A Ta-on-Ti substitution in tetragonal BTO (in the growth that favours it most, with chemical potentials relative to the elements of 0 eV for Ta and -0.64 eV for Ti) was studied in r2SCAN with HSE06 band edges (remark: the perfect host is probably unstable at 0 K; not checked against measurements), where its formation energy at the VBM for charge state +1 equals -3.17 eV and its defect formation energy with E_F halfway between the VBM and CBM equals -1.52 eV.
A S-on-O substitution in HZO [Cmmm] (on the 4j site with 2 Hf + 1 Zr neighbours at a mean 2.10 Å, in the growth that favours it most, with chemical potentials relative to the elements of -0.11 eV for S and -2.95 eV for O) was studied in r2SCAN with HSE06 band edges (remark: the host itself is unstable; the chemical potentials are unsure; an unsure finite-size correction; not checked against measurements), where its formation energy at the VBM for charge state +5 equals -7.01 eV.
Cu on Zr's site in ZrO2 [Pca21] (in the growth that favours it most, with chemical potentials relative to the elements of -0.47 eV for Cu and -8.99 eV for Zr) was studied in r2SCAN with HSE06 band edges (remark: not checked against measurements), where its formation energy at the VBM for charge state -2 equals 6.41 eV, its formation energy at the VBM for charge state -3 equals 10.12 eV and its defect formation energy with E_F halfway between the VBM and CBM equals 0.91 eV.
Within r2SCAN with HSE06 band edges, an O-on-As substitution in CuAu-I GaAlAs2 (an ordered alloy, in the growth that favours it most, with chemical potentials relative to the elements of -5.28 eV for O and -0.9 eV for As) (remark: an unsure finite-size correction; not checked against measurements) is found to have a formation energy at the VBM for charge state -3 of 8.71 eV.
Within r2SCAN+rVV10 with HSE06 band edges + a hydrogenic model with r2SCAN's band mass, a Mg-on-Sb substitution in rhombohedral antimony(III) telluride (in the growth that favours it most, with chemical potentials relative to the elements of -1.96 eV for Mg and -0.19 eV for Sb) (remark: an unsure finite-size correction; not checked against measurements) is found to have a formation energy at the VBM for charge state 0 of 0.14 eV.
Within HSE06, an interstitial Mo atom in boron carbide [Cm] (with the pure elements as reservoirs) (remark: a lower state may be missing; a hybrid suits this metal reservoir poorly; not checked against measurements) is found to have a formation energy at the VBM for charge state -2 of 12.46 eV.
A Zn-on-B substitution in cubic boron arsenide [F-43m] (in the growth that favours it most, with chemical potentials relative to the elements of -0.67 eV for Zn and -0.24 eV for B) was studied in r2SCAN with HSE06 band edges (remark: not checked against measurements), where its formation energy at the VBM for charge state 0 equals 2.47 eV, its formation energy at the VBM for charge state -1 equals 2.72 eV and its defect formation energy with E_F halfway between the VBM and CBM equals 1.81 eV.
Within r2SCAN with HSE06 band edges, a Be-on-Si substitution in 4H-silicon carbide (on the 2b site with 4 C neighbours at a mean 1.89 Å, in the growth that favours it most, with chemical potentials relative to the elements of -0.43 eV for Be and -0.59 eV for Si) (remark: a lower state may be missing; not checked against measurements) is found to have a formation energy at the VBM for charge state -2 of 5.74 eV and a defect formation energy with E_F halfway between the VBM and CBM of 2.60 eV.
A Re-on-Hf substitution in o-hafnia [Pca2_1] (in the growth that favours it most, with chemical potentials relative to the elements of 0 eV for Re and -6.41 eV for Hf) was studied in r2SCAN with HSE06 band edges (remark: not checked against measurements), where its formation energy at the VBM for charge state +3 equals -4.71 eV, its formation energy at the VBM for charge state +2 equals -3.18 eV, its formation energy at the VBM for charge state +1 equals -1.37 eV, its formation energy at the VBM for charge state 0 equals 1.64 eV, its formation energy at the VBM for charge state -1 equals 5.86 eV and its formation energy at the VBM for charge state -2 equals 10.56 eV.
Within r2SCAN with HSE06 band edges + a hydrogenic model with r2SCAN's band mass, an interstitial K atom in alpha-gallium(III) oxide (in the growth that favours it most, with chemical potentials relative to the elements of -1.53 eV for K) (remark: a lower state may be missing; not checked against measurements) is found to have a formation energy at the VBM for charge state 0 of 8.84 eV.
Within r2SCAN with HSE06 band edges, an interstitial W atom in zinc-blende gallium(III) phosphide (in the growth that favours it most, with chemical potentials relative to the elements of 0 eV for W) (remark: a lower state may be missing; not checked against measurements) is found to have a formation energy at the VBM for charge state +2 of 3.42 eV, a formation energy at the VBM for charge state +1 of 3.94 eV, a formation energy at the VBM for charge state 0 of 4.98 eV, a formation energy at the VBM for charge state -2 of 10.37 eV and a defect formation energy with E_F halfway between the VBM and CBM of 4.98 eV.
Within r2SCAN with HSE06 band edges, Pb on Si's site in beta-Si3N4 [P63/m] (in the growth that favours it most, with chemical potentials relative to the elements of 0 eV for Pb and -1.6 eV for Si) (remark: not converged with the cell's size; an unsure finite-size correction; not checked against measurements) is found to have a formation energy at the VBM for charge state -3 of 18.11 eV and a formation energy at the VBM for charge state -4 of 23.70 eV.